| crystal | system | functional | remark | result |
|---|---|---|---|---|
| antiparallel bilayer of GaSe-type GaTe in AbbA CbbC stacking | sites lettered from the bottom, anions in capitals | DFT (LDA) | not checked against measurements | energy referenced to the AbbA BaaB stacking configuration -3.25 meV per unit cell; interlayer gap Δz between the interfacial atomic planes 3.226 Å; interlayer shear mode frequency in the rigid-layer approximation 15.2 cm⁻¹; wavenumber of the rigid-layer breathing mode 20.9 cm⁻¹ |
| bilayer of GaSe-type GaInS2 (S-Ga-In-S from the bottom) on GaSe-type GaInS2 (S-In-Ga-S from the bottom) with its upper layer shifted 5/12 of the cell's long diagonal from AbbA AccA stacking | sites lettered from the bottom, anions in capitals, AbbA BaaB is at 1/3 | r2SCAN+rVV10 | not checked against measurements | energy referenced to the AbbA BaaB stacking configuration 9.11 meV per unit cell; interlayer gap Δz between the interfacial atomic planes 3.212 Å |
| AbbA CbbC In2SeTe homobilayer of GaSe-type layers, sequence Te-In-In-Se / Se-In-In-Te from the bottom up | sites lettered from the bottom, anions in capitals | optB86b-vdW | not checked against measurements; sensitive to the choice of valence shells | energy referenced to the AbbA BaaB stacking configuration -17.81 meV per unit cell; interlayer gap Δz between the interfacial atomic planes 2.835 Å |
| bilayer of GaSe-type In2SSe (S-In-In-Se from the bottom) on InSe in AbbA AccA stacking | sites lettered from the bottom, anions in capitals, strained to a common lattice | optB86b-vdW | not checked against measurements; sensitive to the choice of valence shells | energy referenced to the AbbA BaaB stacking configuration 89.47 meV per unit cell; interlayer gap Δz between the interfacial atomic planes 3.722 Å |
| a bilayer of GaSe-type Ga2SeTe (Se-Ga-Ga-Te from the bottom) midway between AbbA BaaB and AbbA CbbC stacking | sites lettered from the bottom, anions in capitals | DFT (LDA) | not checked against measurements | energy referenced to the AbbA BaaB stacking configuration 16.44 meV per unit cell; interlayer gap Δz between the interfacial atomic planes 3.337 Å; potential step (top vacuum minus bottom vacuum) 591.0 mV |
| bilayer of GaSe-type Ga2SSe (S-Ga-Ga-Se from the bottom) in AbbA AccA stacking | sites lettered from the bottom, anions in capitals | DFT (LDA) | not checked against measurements | energy referenced to the AbbA BaaB stacking configuration 53.16 meV per unit cell; interlayer gap Δz between the interfacial atomic planes 3.765 Å; potential step (top vacuum minus bottom vacuum) 448.1 mV |
| antiparallel bilayer of GaSe-type AlS on GaS in AbbA CbbC stacking | sites lettered from the bottom, anions in capitals, strained to a common lattice | r2SCAN+rVV10 | not checked against measurements | energy referenced to the AbbA BaaB stacking configuration 3.75 meV per unit cell; interlayer gap Δz between the interfacial atomic planes 3.232 Å; potential step (top vacuum minus bottom vacuum) 38.8 mV; interlayer shear mode frequency in the rigid-layer approximation 17.3 cm⁻¹; wavenumber of the rigid-layer breathing mode 33.0 cm⁻¹; sheet density of electrons donated by the lower layer to the upper layer -0.96 ×10¹² cm⁻² |